Simulation summary

formula  symmetry  system  theory  remark  net spin moment [μB per atom]  experimental value
CaMnF$_{6}$  C2/m  -  optPBE-vdW  -  0.38  -
NpS  Fm-3m  (001) surface, 8.1 Å film  HISS  -  2.01  -
Mo$_{2}$CrWMn$_{2}$Al$_{2}$  P$\bar{4}$m2  -  mBEEF  doubtful  0.84  -
monoclinic FeAsO$_{4}$  -  (010) face, t$_{film}$ = 12.2 Å  HSE06  not the ground state  0.83  -
MnIr$_{2}$Al$_{4}$  -  (0001)-oriented slab, film thickness ~13 Å, plane indexed on the ordered lattice, In replacing the outermost Al atoms  r²SCAN+SOC  -  0.47  -
Ti3FeCoZn  I4/mmm  -  r²SCAN  doubtful  0.16  -
NaFeGe$_{2}$O$_{6}$ pyroxene  -  (001) face, t$_{film}$ = 7.9 Å  r²SCAN  not the ground state  0.50  -
Sc5CoAg4  P4/mmm  (110) surface, 9.2 Å film  LDA  -  0.00  -
VCrMnGe  F$\bar{4}$3m  -  PBEsol  doubtful  0.48  -
EuRh$_{2}$Ge$_{2}$  I4/mmm  -  r²SCAN  -  1.39  -
UPdIn  P$\bar{6}$2m  -  r²SCAN+SOC  -  0.83  saturation moment per atom = 0.1 μB (ZrNiAl type, single crystal, square-up +-++- structure below 8.5 K, neutron diffraction)
EuCd$_{2}$Sb$_{2}$  P$\bar{3}$m1  (0001) face, t$_{film}$ = 7.4 Å  PBEsol+SOC  -  1.39  -